SiSe2 (space group P3221) / DFT-r2SCAN / crystallographic density Dx: 4.002 g/cc / mean nearest-neighbour (NN) spacing: 2.297 Å / length of lattice vector a: 6.071 Å / c lattice constant: 7.254 Å / Se-site bond length averaged over the 2 nearest neighbours: 2.299 Å [measured: SiSe2 (phase not stated): density = 3.665 g/cm³]
BiCl₆In₂Rb (space group R3, No. 146) / DFT-HSE06 / me*: 1.33 m₀
Mg2AuAg (space group I-4m2) / DFT-PBEsol / E_form: -0.40 eV per atom
Ge₂IrMnY (space group F222, No. 22) / DFT-r2SCAN / net spin moment: 0.70 μ_B/atom
HNaS (space group P2₁/m, No. 11) / DFT-r2SCAN / E_form: -0.82 eV per atom [measured: HNaS (R-3m): formation enthalpy = -237.23 kJ/mol (298 K)]
Cu₃Ir₄ (space group R3, No. 146) / DFT-HSE06 (remark: without LO-TO splitting) / top zone-centre optical mode: 226 cm⁻¹
AgAuCaMg (space group F-43m, No. 216) / r2SCAN+SOC / atomic volume: 20.9 Å3/atom
CaSnZn (space group P6₃/mmc, No. 194) / LDA (VWN) / N(E) within ~0.2 eV of EF: 0.227 states/eV per atom
AgMgY₂ (space group P4/mmm, No. 123) / DFT-HSE06 (remark: without LO-TO splitting) / top zone-centre optical mode: 228 cm⁻¹
CaO₂ (space group Pa-3, No. 205) / DFT-HSE06 / E_form: -1.95 eV per atom [measured: CaO2 (I4/mmm): formation enthalpy = -2.277 eV/atom]
As₈Ca₅Ga₄Sr (space group C2, No. 5) / PET-MAD-S 1.6 (machine-learned potential) / bulk modulus K: 49 GPa
γ-FeSi₂, -0.5% equibiaxial strain in (111) / DFT-PBEsol / N(E) within ~0.2 eV of EF: 0.868 states/eV per atom / mean Fermi velocity ⟨vF⟩: 4.088 10⁵ m/s / ΔE vs. the undeformed cell: 0.359 meV/atom / avg. in-plane stress (+ = tension): -0.879 GPa
Ca2AsPS6 (space group R3), +0.5% biaxial strain in the (0001) plane / MACE-MPA-0+D3(BJ) (machine-learned potential) (remark: without LO-TO splitting) / top zone-centre optical mode: 514 cm⁻¹
B₂CrV (space group Amm2, No. 38), P = 2.5 GPa / r2SCAN+rVV10 / N(E) within ~0.2 eV of EF: 0.512 states/eV per atom / mean Fermi velocity ⟨vF⟩: 3.719 10⁵ m/s
PTiV (space group Pmmn, No. 59) / HSE03 / calculated band-gap energy: 0.00 eV
CuLuSn (space group P6₃mc, No. 186) / DFT-HSE06 / atomic volume: 20.8 Å3/atom
Zn6S2Te3Se (space group P1) / SCAN (remark: doubtful: it includes the strain energy of another functional's geometry) / E_form: -0.65 eV per atom
Ge2Si7C (space group R3m) / PET-OMat-S (machine-learned potential) / bulk modulus K: 86 GPa
Ni₃Ti₂ (space group C2/m, No. 12) / DFT-PBEsol / N(E) within ~0.4 eV of EF: 0.885 states/eV per atom
As₃B₇P₂Sb₂ (space group R3m, No. 160) / DFT (LDA) / directional harmonic mean hole mass ⟨1/mh*⟩⁻¹: 0.312 m₀
GeSi₇TaW₃ (space group P4mm, No. 99) / PET-MAD-S 1.6 (machine-learned potential) / GH: 160.9 GPa / isotropic Young's modulus in the Voigt–Reuss–Hill (VRH) scheme: 375.8 GPa / c11: 333.9 GPa / c12: 118.1 GPa / c13: 86.69 GPa / c33: 453.4 GPa
Al₂In₃P₂Sb₃ (space group R3m, No. 160) / GAM / atomic volume: 30.5 Å3/atom
CdO₃Sn (space group Cmcm, No. 63) / DFT-r2SCAN / me*: 0.18 m₀
ordered In₀.₅Ga₀.₅As (space group I-42d, No. 122) / DFT-HSE06 / E_form: -0.40 eV per atom